Compound & Space group & Case & Theory & Remark & Result \\
\hline
an isolated pair of neutral H and Zn atoms & - & lowest electronic state found, relative to the separate atoms & scalar-relativistic MP2 & not checked against measurements & interaction energy (0.25 Å apart) 407.7 eV; interaction energy (0.3 Å apart) 262.4 eV; interaction energy (0.35 Å apart) 175.4 eV; interaction energy (0.4 Å apart) 121.5 eV; interaction energy (0.45 Å apart) 86.95 eV; interaction energy (0.5 Å apart) 63.89 eV \\
polar orthorhombic (Pca21) Hf0.5Zr0.5O2 with La on 6.25% of the cation sites and F on 3.12% of the anion sites & - & stress-free, one quasi-random Hf15Zr15La2O62F2 cell, uniform polarization reversal with the polar and spacer layers swapping roles & r2SCAN & not checked against measurements & energy of the reversed state relative to the start, with the dopants left in place 30.8 meV per formula unit; spontaneous polarization (half the charge switched along c) 46.8 μC/cm² \\
gaseous phenol & - & - & B2GP-PLYP-D3(BJ)//ωB97X-D3(BJ) & - & vertical ionization energy 8.62 eV; adiabatic ionization energy 8.42 eV \\
gas-phase reaction AlMe2(nPr) → AlMe2 + nPr & - & - & PBE0-D3(BJ) & - & Al-C distance to the leaving ligand in the reactant 1.968 Å; total Wiberg-Mayer bond order to the leaving ligand 0.81; relaxed force constant of the bond that breaks 215 N/m; Bader charge on the leaving ligand in the reactant -0.76 e; electronic dissociation energy to unrelaxed fragments 360 kJ/mol \\
bare W(110) & - & reaction [C4H11O3P]* + Mo(PhEt)2 → [C4H11O3P]Mo(PhEt)* + PhEt (Mo(PhEt)2 = bis(ethylbenzene)molybdenum) at a full inhibitor layer of butylphosphonic acid (bound by BuPO3H2 → PC4H10O3* + ½ H2; 5.4 per nm²), 1.48 nm² cell & optB88-vdW//r²SCAN+rVV10 & not checked against measurements; from a constrained structure, not a true saddle & transition-state energy (relative to the separated reactants) 6.04 eV; activation barrier (from the adsorbed state) 6.94 eV \\
polar Pca2₁ phase of HfO$_{2}$ with 12.5 cat.% Tb and compensating vacancies on 3.12% of O sites & - & zero pressure, one Hf$_{28}$Tb$_{4}$O$_{62}$ SQS & PBEsol & not checked against measurements & mean optical permittivity 5.00 \\
4H-carborundum & P6$_{3}$mc & B–B defect pair (B$_{C}$–B$_{C}$), 4H polytype, charge -1, spin 1/2, on the quasi-cubic site of C and the quasi-cubic site of C, about Cs symmetry, nucleus: Si with 3 C at 1.88 to 1.91 Å and 1 B at 1.96 Å, 1.96 Å from the atom with the most spin, mean of 2 alike & DD-PBE0 on HSE06 geometries & - & net spin on the atom (in its Voronoi cell) 0.062 electrons \\
monoclinic hafnium dioxide & P2$_{1}$/c & Fe at an interstitial site (Fe$_{i}$) & HSE06 & - & distance from the Fe atom to its nearest neighbour, O (charge +4) 1.77 Å; distance from the Fe atom to its nearest neighbour, O (charge +3) 1.81 Å; distance from the Fe atom to its nearest neighbour, O (charge +2) 1.94 Å; distance from the Fe atom to its nearest neighbour, O (charge +1) 2.00 Å; distance from the Fe atom to its nearest neighbour, O (charge 0) 1.97 Å; distance from the Fe atom to its nearest neighbour, O (charge -1) 1.94 Å \\
TiCl$_{2}$* + H* -> TiCl* + HCl* step on the Al-terminated Al$_{3}$Ti(110) slab & - & - & harmonic transition-state theory on r²SCAN+rVV10//rev-vdW-DF2 & the same calculation in rev-vdW-DF2 missed its lab check on barriers & log10 of the forward rate constant in s⁻¹ (200 °C, per site at unit coverages) -7.3; log10 of the forward rate constant in s⁻¹ (300 °C, per site at unit coverages) -3.4; log10 of the forward rate constant in s⁻¹ (400 °C, per site at unit coverages) -0.8; log10 of the backward rate constant in s⁻¹ (300 °C, per site at unit coverages) 12.1 \\
Mo native oxide, modeled as a-MoO$_{3}$ with 4.1 OH/nm² & - & reaction O-H* + MoCl5 → O-MoCl4* + HCl at a full inhibitor layer of ethanol (bound by EtOH + OH* → C2H5O* + H2O; 3.4 per nm²), less one molecule per cell,, 1.46 nm² periodic slab model & r²SCAN+rVV10 & not checked against measurements; a structure isn't fully relaxed; from a constrained structure, not a true saddle; its electronic state is in doubt; one patch of a glass that a learned potential made; the top may be a constrained point on the way into the layer & transition-state energy (relative to the separated reactants) -0.86 eV; activation barrier (from the adsorbed state) 0.76 eV; shift of the transition-state energy by the inhibitor (inhibited less uninhibited surface, each at its best site) -0.56 eV \\
Ti$_{5}$Si$_{3}$ (pentatitanium trisilicide) & P6$_{3}$/mcm & Cl at an interstitial site (Cl$_{i}$) & r2SCAN & not checked against measurements & formation energy relative to that of Cl's most stable site (extreme Ti-rich limit, where a native defect costs no energy) 0.00 eV; formation energy relative to that of Cl's most stable site (extreme Si-rich limit, where a native defect costs no energy) 0.00 eV; formation energy relative to that of Cl's most stable site (chemical potentials midway between their two extremes) 0.00 eV \\
polar orthorhombic (space group No. 29) Hf$_{0.5}$Zr$_{0.5}$O$_{2}$ co-substituted with Al (6.25% of cation sites) and Gd (6.25% of cation sites) plus compensating O-site vacancies (3.12% of O sites) & - & 0 GPa, Hf$_{14}$Zr$_{14}$Al$_{2}$Gd$_{2}$O$_{62}$ quasirandom supercell, single configuration, single domain, 1-axis on the long axis, 3-axis on the polarization vector as defined from cubic fluorite & r²SCAN+rVV10 & not checked against measurements & elastic constant C44 56 GPa; elastic constant C55 56 GPa; elastic constant C66 90 GPa \\
clean TiN(100) & - & Cl atom (bonded to Ti of the surface) of reacted SiHCl3 (split into Cl2HSi (on Ti) and Cl (on Ti)), adsorption density 0.86 nm⁻² & PBEsol ΔSCF on r²SCAN+rVV10 geometries & its lab check passed, but had no case like this; other products may be lower & core-level Cl 2p3/2 binding energy (from the Fermi level, calibrated to one measured line) 197.99 eV \\
InGaZnO4 & P2/m & interstitial F next to interstitial F, Ga and Zn ordered in rows, charge -1, spin 1/2, about Cs symmetry, nucleus: F with 1 Ga at 1.89 Å and 1 Zn at 1.99 Å, part of the defect, 2.61 Å from the atom with the most spin, mean of 2 alike & PBEsol on HSE06 geometries & this charge is never the stable one & net spin on the atom (in its Voronoi cell) 0.005 electrons \\
amorphous InGaZnO_x (In/Ga/Zn molar ratio 4/2/3) & - & Zn atom (bonded to 5 O; 3.33 Å from the defect) at an O vacancy holding one H (charge -1; as H on metal; the missing O was bonded to 2 In and 1 Zn; nearest metals In at 1.7 Å, In at 2.1 Å, Zn at 2.1 Å, In at 3.4 Å and In at 3.5 Å) & r2SCAN & such values missed their lab check; a learned potential made the glass; metals trap two of the electrons, and in HSE06 such forms are almost never as stable as charge +1 & quadrupole coupling C_Q of ⁶⁷Zn 20.2 MHz; field-gradient asymmetry η 0.38 \\
amorphous InGaZnO_x (In/Ga/Zn molar ratio 3/1/2) & - & metal with a share of the trapped electrons at interstitial H (charge -1; with two electrons trapped on metals) & LAK ΔSCF on r²SCAN geometries & not checked against measurements; a learned potential made the glass; without the cell's charged background, about 0.2 eV higher per unit of positive charge; most sites may ionize in a larger cell; some sites aren't minima in HSE06; some sites include a lasting rearrangement of the glass; most sites are probably less stable than at charge +1 & core-level In 3d binding-energy shift (relative to its element's mean in the defect-free film, mean over 28 sites where that is In) -0.45 eV; core-level In 3d binding-energy shift (relative to its element's mean in the defect-free film, lowest of 28 sites where that is In) -1.18 eV; core-level In 3d binding-energy shift (relative to its element's mean in the defect-free film, highest of 28 sites where that is In) 0.00 eV; core-level In 3d binding-energy shift (relative to its element's mean in the defect-free film, mean over the 10 sites where it's bonded to 3 O) -0.48 eV; core-level In 3d binding-energy shift (relative to its element's mean in the defect-free film, mean over the 12 sites where it's bonded to 4 O) -0.42 eV; core-level In 3d binding-energy shift (relative to its element's mean in the defect-free film, mean over the 6 sites where it's bonded to 5 O) -0.47 eV \\
SiH$_{4}$ adsorbed on the (10$\bar{1}$0) face of β-Si$_{3}$N$_{4}$ carrying 4.5 × 10¹⁴ cm⁻² NH$_{2}$ and 4.5 × 10¹⁴ cm⁻² NH & - & 0.76 intact molecules per nm² & rev-vdW-DF2//r²SCAN+rVV10 & not checked against measurements & adsorption energy (negative if bound) -0.28 eV \\
*SiF$_{3}$CH$_{3}$ → *CH$_{3}$ + *SiF$_{3}$ on the Si-terminated (10$\bar{1}$2) facet of TaSi$_{2}$ & - & - & RPBE//rev-vdW-DF2 & not checked against measurements & reaction energy (each species adsorbed separately) 0.15 eV \\
initial complex formed between MoO$_{2}$Cl$_{2}$ and N$_{2}$H$_{4}$ in the gas phase before protolytic cleavage to MoO$_{2}$(NH$_{2}$NH)Cl and HCl & - & calculated as a singlet & ωB97X-D3(BJ) & - & H-Cl distance (bond that the reaction forms) 2.80 Å; H-Cl Mayer bond order (bond that the reaction forms) 0.00 \\
the gas-phase reaction Rh(Me-amd)(CO)2 + NH3 → Rh(NH2)(CO)2 + HMe-amd & - & Me-amd: N,N'-dimethylacetamidinato & PBE0-D3(BJ) & not checked against measurements; the saddle lies below the separated products; the reactants first form a complex; the barrier from the reactants' complex may be much higher & activation enthalpy at 298 K (one step, from separated reactants) -20.2 kJ/mol; activation entropy at 298 K and 1 bar (one step, from separated reactants) -170 J/(mol K) \\
gas-phase reaction Al(C2H5)2Cl → Al(C2H5)(CH2)Cl + CH3 & - & - & a collision-limit estimate on r²SCAN-D4//PBE0-D3(BJ) with Lindemann falloff & not checked against measurements & log10 of an upper bound on the rate constant in s⁻¹ (300 °C, in 100 Pa of N2) -9.3 \\
gas-phase reaction Hf(CH3O)(MeCp)2(CH3) + SiH(NH2)3 → HfH(CH3O)(MeCp)2 + Si(CH3)(NH2)3 & - & second reactant: a molecular model of a hydride on nitride; surface modeled: silicon nitride & ωB97X-D3(BJ) & - & reaction entropy at 298 K and 1 bar 7.2 J/(mol K); zero-point contribution to the reaction enthalpy -1.4 kJ/mol \\
(111)-stacked superlattice of perovskite-structured SrTiO$_{3}$ and CaTiO$_{3}$ & - & space group P1, fully relaxed cell, 3/1 cation-plane repeat & HSE06 on r²SCAN+rVV10 geometries & not checked against measurements & calculated band gap 3.78 eV \\
wz-GaN with a cation-site B concentration of 8.33% & - & zero stress, single Ga$_{44}$B$_{4}$N$_{48}$ SQS, homogeneous polarization switching via the nonpolar h-BN-like phase & PBEsol & not checked against measurements & switching barrier 423.4 meV per formula unit; energy of the reversed state relative to the start, with the dopants left in place 0.0 meV per formula unit \\
gas-phase dissociative electron attachment e⁻ + SiMe(OEt) → Si(OEt) + CH3⁻ & - & - & r²SCAN-D4//ωB97X-D3(BJ) & not checked against measurements & thermochemical threshold energy at 0 K 3.04 eV \\
diamond cubic elemental silicon & Fd$\bar{3}$m & N–As defect pair (N$_{i}$–As$_{Si}$), charge +1, spin 1/2, about C1 symmetry, nucleus: Si with 4 Si at 2.37 to 2.46 Å, 3.3 Å from the atom with the most spin & DD-PBE0 on HSE06 geometries & this charge is never the stable one & net spin on the atom (in its Voronoi cell) 0.058 electrons \\
Cl_1 on Al(111) & - & - & transition-state theory on r²SCAN+rVV10 & this method missed its lab check on barriers & rate per path of hopping in the easiest direction (25 °C) 2.3e+09 s⁻¹; rate per path of hopping in the easiest direction (100 °C) 8.8e+09 s⁻¹; rate per path of hopping in the easiest direction (250 °C) 3.9e+10 s⁻¹ \\
IrAl (CsCl prototype), Σ3 (111)[1$\bar{1}$0] symmetric tilt grain boundary, Ru on Al site & - & solute coverage of one atom per 0.62 nm² & r2SCAN & not checked against measurements; the fracture surfaces are metastable & Rice-Wang change in the work of separation per solute atom (negative if embrittling) (solute at its most stable site on either fracture surface) 0.15 eV; change in the work of separation per area (solute at its most stable site on either fracture surface) 0.04 J/m²; free-surface segregation energy from a substitutional site in bulk IrAl (negative if bound) (solute at its most stable site on either fracture surface) -1.38 eV \\
atomic N adsorbed on bare Cu2O(111) & - & coverage 0.81 per nm² & r²SCAN+rVV10 & distant slab atoms move, so it may depend on the cell's size; the surface is metastable, as it has a lower form & net Bader charge on the adsorbate -0.88 e; vacuum level shift on adsorption 0.23 eV; magnitude of the adsorbate's Hirshfeld spin moment 0.31 μB \\
interstitial N segregated to the (112)[1$\bar{1}$0] STGB of C11b-structured WSi$_{2}$ & - & solute coverage of one atom per 0.82 nm² & PBEsol & not checked against measurements & Rice-Wang change in the work of separation per solute atom (negative if embrittling) (solute at its most stable site on either fracture surface) -1.93 eV \\
dissociative electron ionisation of isolated C$_{2}$H$_{5}$ to CH$_{3}$CH⁺ + H + 2e⁻ (cation rearranged) & - & parent molecule: ethyl radical & PBE0-D3(BJ)//ωB97X-D3(BJ) & not checked against measurements & thermochemical threshold energy at 0 K 11.87 eV \\
polar orthorhombic (Pca21) ZrO2 with Lu on 12.5% of the cation sites and compensating vacancies on 3.12% of the O sites & - & stress-free, one quasi-random Zr28Lu4O62 cell, single domain, axis 1 the long one and 3 along the polarization as counted from fluorite & PBEsol & not checked against measurements; functionals disagree widely & piezoelectric constant d33,f of a clamped film (along c) -1.37 pm/V \\